1. Ba3Cd2Zn4O9 (C2/m): r2SCAN volume 14.3 Å3/atom
2. Sr2InO3Cl (P4/nmm): G₀W₀@r2SCAN calculated G₀W₀ quasiparticle band gap 4.37 eV
3. Ga$_{3}$InAs$_{4}$ deformed to +1.2% strain: HSE with spin-orbit coupling, exact exchange interpolated by composition min(ΔE$_{ΓX}$, ΔE$_{ΓL}$) 0.581 eV
4. Cs$_{2}$SnF$_{4}$ (cesium tin fluoride) (I4mm): r2SCAN+rVV10 formation energy -2.74 eV atom⁻¹
5. wurtzite AlAs (P63mc): HSE06+D3 magnetic moment 0.00 μB/atom
6. MgWO$_{4}$·H$_{2}$O (C2/c): r2SCAN formation energy -2.08 eV atom⁻¹
7. Au$_{3}$Ni overlayer on Re(0001) (−1.5% strain, 400 °C): PBE d-band centre position E$_{d}$ -3.93 eV, energy change of the most favourable swap with the second atomic layer 0.70 eV, ΔE$_{ads}$(CO) -1.38 eV, adsorbate–substrate stretch frequency of on-top CO 465 cm⁻¹, atop CO C-O stretch 2029 cm⁻¹
8. Mn$_{4}$CoSb$_{4}$ (manganese cobalt antimonide) (Pmm2): r2SCAN formation energy -0.15 eV atom⁻¹
9. NbS$_{3}$ (niobium sulfide) (P2$_{1}$/m): optB86b-vdW ρ 4.33 g/cm^3, ΔE vs. competing phases 38 meV atom⁻¹, DOS at the Fermi level 0.30 per eV per atom [experiment: NbS3 (distorted ZrSe3 type, P-1): density 4.143 g/cm³]
10. HfPt$_{5}$ intermetallic (P-62m), (11-21) surface plane: r2SCAN γ$_{surf}$ 1.92 J/m²
11. BaMg$_{2}$Sb$_{2}$ (barium magnesium antimonide) (Pnma), H in an interstitial position (H$_\text{i}$): the study of a defect (r2SCAN, against HSE06's band edges) defect formation energy at mid-gap under the most favorable growth conditions 1.31 eV
12. Zr4Ir2In5 (P2/m): r2SCAN magnetic moment 0.00 μB/atom